Calculated properties

r²SCAN+rVV10 run on EtSH adsorbed on Si(111), with one Cl on each top Si atom, molecularly adsorbed at 0.87 per nm² finished: min. nonbonded d(H···Cl), H in adsorbate, Cl in surface = 2.80 Å
HSE06//r²SCAN+rVV10 run on a rearranged form of bare monoclinic HfO2(001), after replacing 2.8 O per nm² by 2 F each, 1.05 nm² cell finished: modification-induced vacuum level shift, measured against the potential deep inside the slab = -0.03 eV
HSE06 + Boltzmann transport with a constant mean free path run on cubic perovskite BaNbO₃ (space group Pm3̄m), r2SCAN-relaxed structure (remark: the same calculation in r2SCAN missed its lab check) finished: low-field ordinary Hall constant at 295 K (positive if hole-like) = -3.23 ×10⁻¹⁰ m³/C
LAK with a full core hole on r²SCAN geometries run on InGaZnO₄ in the amorphous state, O atom (neighbours Zn at 1.91 Å (which has 4 O), Zn at 2.06 Å (5 O), In at 2.09 Å (5 O), In at 2.28 Å (6 O)), pristine, quenched model 6, 1 eV broadening, energies calibrated against the measured ZnO peak (remark: such values missed their lab check; a learned potential made the glass) finished: leading-edge position of the O K-edge XAS at σ_abs = 0.25 Mb = 531.56 eV, O K-edge XAS centroid (528–548 eV) = 538.77 eV, energy of the 1st of 4 peaks in the oxygen K-edge X-ray absorption spectrum = 533.7 eV, absorption peak position E_peak at the O K edge (peak 2 of 4) = 536.5 eV, E_peak (O K-edge absorption, peak 3 of 4) = 538.3 eV, energy position of peak 4 of 4 in the O K-edge X-ray absorption near-edge structure = 544.5 eV
LAK + Boltzmann transport with a constant relaxation time run on LaRu4B4 (space group P42/n), r2SCAN structure (remark: the same calculation in r2SCAN missed its lab check on Hall coefficients for a constant mean free path) finished: ordinary Hall coefficient for B ∥ a and ωcτ ≪ 1 at 295 K (RH < 0 for electrons) = 9.72 ×10⁻¹⁰ m³/C, low-field ordinary Hall coeff. (295 K, B ∥ c, n-type negative) = 2.52 ×10⁻¹⁰ m³/C, ordinary Hall coefficient R0 in the weak-field limit at 295 K, averaged over directions (negative for electron-like carriers) = 7.32 ×10⁻¹⁰ m³/C
PBEsol ΔSCF on r²SCAN+rVV10 geometries run on SiO₂ (amorphous, 4.1 surface OH per nm²), surface O atom (bonded to Si, and to Si of the adsorbate; 0.4 Å below the adsorbate-free surface's top heavy atom) beside the adsorbed product of the step O-H* + SiMe3Cl → O-SiMe3* + HCl, adsorbed at an areal density of 0.69/nm² (remark: its lab check passed, but had no case like this; one small patch, and a learned potential made the glass; the surface is metastable, as it has a lower form; the product may have lower forms) finished: O 1s XPS binding energy referred to the vacuum level of the surface before adsorption and calibrated to a single measured peak = 537.58 eV, O 1s core-level shift with respect to the substrate line = -0.58 eV
r²SCAN+rVV10 run on Rh6 cluster on Mo(110), lowest-energy 3D or upright configuration finished: minimum intra-cluster Rh-Rh bond length = 2.49 Å, shortest distance to a surface Mo atom = 2.42 Å, Σq_Bader over the cluster atoms = -2.50 e, Hirshfeld-partitioned net spin moment on the supported cluster = 0.0 Bohr magnetons, adhesion energy from a single-point free-cluster reference at the supported geometry (positive if bound) = 19.81 eV
r²SCAN+rVV10//rev-vdW-DF2 run on surface reaction cyclo[C(CH(CH₃)₂)CH₂CH₂C(CH₃)CHCH](a) → cyclo[C(CH(CH₃)₂)CHCH₂C(CH₃)CHCH](a) + H(a) on the Ru(101̄5) facet (remark: the same calculation in rev-vdW-DF2 missed its lab check) finished: Ea from the adsorbed reactant = 0.17 eV, transition-state energy referenced to the vapor-phase reactant = -3.63 eV
HSE06 + one-dimensional multiphonon theory run on wurtzite GaN (space group P63mc), Pt on Ga's site, net spin 1 μB at charge +2 and 2 μB at charge +1 (remark: such values missed their lab check badly, and real capture can be far faster) finished: direct multiphonon hole capture cross-section at 300 K, charge state +1 = 9.2e-17 cm², direct multiphonon hole capture cross-section at 150 K, charge state +1 = 2.3e-17 cm², direct multiphonon hole capture cross-section at 450 K, charge state +1 = 1.6e-16 cm², direct multiphonon rate coefficient for hole capture at T = 300 K into the defect with initial charge q = +1 = 9.3e-10 cm³/s, Ea of the hole-capture cross-section σp(T) around 300 K (initial charge state q = +1) = 0.04 eV
r²SCAN run on NiAl (space group Pm3̄m), 1/2[11̄1](110) slip, 2% biaxial tensile strain in the plane finished: magnitude of the slip vector = 2.530 Å
r²SCAN on HSE06 geometries run on α-Al₂O₃, iron replacing aluminum, charge 0, spin 5/2, about C3 symmetry, nucleus: Al with 6 O at 1.85 to 1.97 Å, 2.82 Å from the atom with the most spin, mean of 3 alike (remark: the isotropic part lacks core polarization) finished: ²⁷Al isotropic hyperfine coupling constant = 0.57 MHz, b(²⁷Al) = (A∥ − A_iso)/2 = 0.84 MHz
HSE run on beta-Si₃N₄, interstitial carbon atom, charge -1, spin 1/2, about Cs symmetry, nucleus: Si with 3 N at 1.72 to 1.74 Å and 1 C at 1.85 Å, 2.52 Å from the atom with the most spin, mean of 2 alike (remark: the isotropic part lacks core polarization) finished: ²⁹Si principal hyperfine coupling constant (smallest in magnitude) = -92.9 MHz, ²⁹Si A-tensor principal component of second-largest magnitude = -93.7 MHz, ²⁹Si HF tensor principal value Aii (largest in magnitude) = -108 MHz
PBEsol on HSE06 geometries run on rutile TiO2 (space group P42/mnm), Al on Ti's site next to a vacancy of O, charge 0, spin 1/2, about C1 symmetry, nucleus: Ti with 6 O at 1.91 to 2.01 Å, 3.54 Å from the atom with the most spin (remark: not checked against measurements) finished: ⁴⁷Ti quadrupolar coupling constant = 12.2 MHz
r²SCAN-D4/SMD//B3LYP-D4 run on aqueous reaction Si(NHSiH₃)₂(OH)-OSiH₃ + H2O (Si-O bond cleavage, silicon oxynitride cluster model), associative mechanism, in pure water, 3 extra water molecules treated explicitly (remark: this method missed its lab check) finished: ΔG‡ at 25 °C (maximum rise in G from the reactants or any prior minimum) = 73.6 kJ mol⁻¹, log10 of the Eyring rate constant per bond (s⁻¹) in pure water at 25 °C = -0.1
HSE06 + Boltzmann transport with a constant mean free path run on Li₂In (space group Cmcm), r²SCAN geometry, c < a < b setting (remark: the same calculation in r2SCAN missed its lab check) finished: 1/(e·abs(mean RH)) at 295 K = 2.39 ×10²² cm⁻³, Hall mobility at 295 K divided by the mean free path in nm = 1.63 cm²/(V s)
RPBE//rev-vdW-DF2 run on the reaction BHOCH(CH2N(CH3)2)(CH3)* → dmap* + BH* on Ni(111), dmap: 1-dimethylamino-2-propoxide finished: Ea from the adsorbed reactant = 1.57 eV
r²SCAN run on TaN (space group P6̄m2), WC-type phase, under pure shear stress on (0001) along [11̄00] finished: Cauchy shear stress τ under 1.4% shear deformation = 3.51 GPa, Cauchy shear stress τ under 3.5% shear deformation = 8.71 GPa, Cauchy shear stress τ under 7% shear deformation = 16.9 GPa, Cauchy shear stress τ under 10.5% shear deformation = 24.1 GPa, Cauchy shear stress τ under 14% shear deformation = 28.4 GPa, Cauchy shear stress τ under 15.9% shear deformation = 29.0 GPa
rev-vdW-DF2//r²SCAN+rVV10 run on F-covered AlN(101̄0) at a coverage of 13.0 F atoms/nm², starting from the clean surface, reaction 1/2 F2(g) → F(surface), in-plane supercell area: 0.93 nm2 (remark: not checked against measurements; a rebuilt layer, which a real surface needn't reach; not fully relaxed) finished: coverage-averaged reaction energy, 0 → this coverage = -3.87 eV, interval-averaged reaction energy (coverage from 8.6/nm² to the current coverage) = -3.38 eV
r²SCAN+rVV10 run on one Pb atom on free-standing graphene with a divacancy, where it lands, in a periodic sheet of 70 atoms finished: work function on the adatom side of the sheet = 3.65 eV